Simulation summary

Sc2Ni2Cu (space group P4/mbm)
functional: DFT-r2SCAN
D(EF): 0.68 per eV per atom

V3Ir2Ga3 (space group P-62m)
functional: DFT-r2SCAN
D(EF): 0.59 per eV per atom

cubic Laves phase EuAl2
functional: DFT-r2SCAN
D(EF): 0.75 per eV per atom

CoIn2TeO8 (space group Cmmm)
functional: r2SCAN+U
D(EF): 0.20 per eV per atom

La8CoNi2Ru (space group P2/m)
functional: DFT-r2SCAN
D(EF): 0.78 per eV per atom

Ta3B2As (space group P6_3/mmc)
functional: DFT-r2SCAN
D(EF): 0.19 per eV per atom

Ba2GaSn3 intermetallic (space group Pmm2)
functional: DFT-r2SCAN
D(EF): 0.56 per eV per atom

La2Zn4AlSi3 (lanthanum zinc aluminum silicide) (space group P-4m2)
functional: DFT-r2SCAN
D(EF): 0.28 per eV per atom

IrPtGa2 (space group P4/mmm)
functional: DFT-r2SCAN
D(EF): 0.25 per eV per atom

Zr6Cu5Zn intermetallic (space group Immm)
functional: DFT-r2SCAN
D(EF): 0.53 per eV per atom

ReBe2 (space group P63/mmc)
functional: DFT-r2SCAN
D(EF): 0.33 per eV per atom

Rb3ZnCl6 (rubidium zinc chloride) (space group Cmc2_1)
functional: r2SCAN+rVV10
D(EF): 0.056 per eV per atom

RhAuBi4 (space group C2/c)
functional: r2SCAN+rVV10
D(EF): 0.40 per eV per atom

ZrTaFeRu intermetallic (space group P4mm)
functional: DFT-r2SCAN
D(EF): 0.47 per eV per atom

Sn3Sb2Se6 (space group P-3)
functional: r2SCAN+rVV10
D(EF): 0.024 per eV per atom

L12 VPd3
functional: DFT-r2SCAN
D(EF): 0.94 per eV per atom

MnPd3Ag intermetallic (space group P2_1/m)
functional: DFT-r2SCAN
D(EF): 0.33 per eV per atom

UCo intermetallic (space group I2_13)
functional: DFT-r2SCAN
D(EF): 0.84 per eV per atom

Sc3Rh2Al9 intermetallic (space group Immm)
functional: DFT-r2SCAN
D(EF): 0.24 per eV per atom

Y5ScCu4 intermetallic (space group P4/mmm)
functional: DFT-r2SCAN
D(EF): 0.64 per eV per atom

Ru2FeAl intermetallic (space group P4/mmm)
functional: DFT-r2SCAN
D(EF): 0.66 per eV per atom

BaInSn intermetallic (space group P-6m2)
functional: DFT-r2SCAN
D(EF): 0.49 per eV per atom

ZrPt2Cu intermetallic (space group P4/mmm)
functional: DFT-r2SCAN
D(EF): 0.25 per eV per atom

Hf4Rh2In5 (space group P2/m)
functional: DFT-r2SCAN
D(EF): 0.38 per eV per atom

WRu3 (space group Pmmn)
functional: DFT-r2SCAN
D(EF): 0.99 per eV per atom

ScV2Fe9 intermetallic (space group R-3m)
functional: DFT-r2SCAN
D(EF): 0.57 per eV per atom

Ca2MgCu4Ga3 intermetallic (space group P-4m2)
functional: DFT-r2SCAN
D(EF): 0.45 per eV per atom

SrNiPdP2 (strontium nickel palladium phosphide) (space group I-4m2)
functional: DFT-r2SCAN
D(EF): 0.42 per eV per atom

VCoPdPt (space group I-4m2)
functional: DFT-r2SCAN
D(EF): 0.51 per eV per atom

Y2Pd4Al3 intermetallic (space group Cmce)
functional: DFT-r2SCAN
D(EF): 0.49 per eV per atom

Y2Ni12Si7 (yttrium nickel silicide) (space group P-6)
functional: DFT-r2SCAN
D(EF): 0.41 per eV per atom

Ni2Pd3Pt2 intermetallic (space group C2/m)
functional: DFT-r2SCAN
D(EF): 0.81 per eV per atom